Task: estimate the r2SCAN+U result for Ca₂Mn₂O₅ (calcium manganese oxide) in No. 55.
Answer: compression modulus 122 GPa

Task: estimate the r²SCAN result for Y₄Si₃ (yttrium silicide) in No. 220.
Answer: compression modulus 73 GPa

Q: What does r2SCAN+U give for CoBO₃ in No. 167?
A: The compression modulus is 241 GPa.

Task: estimate the r2SCAN+rVV10 result for CuGe₂SiSbTe in No. 156.
Answer: compression modulus 65 GPa

Q: What does r2SCAN+rVV10 give for Pa2SnO6 in P-1?
A: The compression modulus is 108 GPa.

Task: estimate the r²SCAN result for Ba₅LaTh₂₅P₃₂ (barium lanthanum thorium phosphide) in No. 10.
Answer: compression modulus 90 GPa

Task: estimate the r2SCAN+D4 result for ScGeH3CO3 in R-3.
Answer: compression modulus 26 GPa

Q: What does r²SCAN give for Rb₄Nb₄SbO₆(B₂O₅)₃(BO₃) in No. 1?
A: The compression modulus is 34 GPa.

Q: What does r²SCAN give for TaNi₄IrAuTe₂ in No. 12?
A: The compression modulus is 114 GPa.

Task: estimate the r²SCAN result for intermetallic LiY₆Mg₂₂ in No. 225.
Answer: compression modulus 43 GPa

Q: What does r2SCAN+U+rVV10 give for Ag2MnTeO6 in P6322?
A: The compression modulus is 124 GPa.

Q: What does r2SCAN+rVV10 give for Bi₂Zn₁₃SnO₈F₂₄ in No. 10?
A: The compression modulus is 126 GPa.

Task: estimate the r²SCAN result for MDH in No. 227.
Answer: compression modulus 52 GPa
In experiments on Mg(OH)2 (brucite, P-3m1), the bulk modulus is 39.6 GPa.

Task: estimate the r²SCAN result for Ti₈C₇N in No. 212.
Answer: compression modulus 269 GPa

Task: estimate the r2SCAN+rVV10 result for plumbous oxide in No. 39.
Answer: compression modulus 31 GPa
In experiments on PbO (phase not stated), the bulk modulus is 23.1 GPa.

Task: estimate the GGA-PBEsol result for Sc₄TaGe₃ (scandium tantalum germanide) in No. 140.
Answer: compression modulus 109 GPa

Task: estimate the r²SCAN result for ordered Mg₀.₈Cd₀.₂S in No. 87.
Answer: compression modulus 80 GPa

Task: estimate the r2SCAN+rVV10 result for Ag₂HgSiTe₂Se₂ in No. 5.
Answer: compression modulus 35 GPa

Q: What does r²SCAN give for CoRhAlGe₂ (cobalt rhodium aluminum germanide) in No. 156?
A: The compression modulus is 156 GPa.

Q: What does r2SCAN+rVV10 give for Mg₁₅RuS₁₆ (magnesium ruthenium sulfide) in No. 229?
A: The compression modulus is 85 GPa.

Task: estimate the r2SCAN+rVV10 result for Ge₃Ir₂Te₃ in No. 148.
Answer: compression modulus 109 GPa

Task: estimate the r2SCAN+rVV10 result for ZnBeTe2 in I-42d.
Answer: compression modulus 57 GPa

Task: estimate the r2SCAN+rVV10 result for Sr₂₃MoSi₇PO₈ in No. 6.
Answer: compression modulus 53 GPa

Q: What does r²SCAN give for chalcopyrite copper indium selenide in No. 122?
A: The compression modulus is 61 GPa.
In experiments on it, the bulk modulus is 48 GPa (chalcopyrite).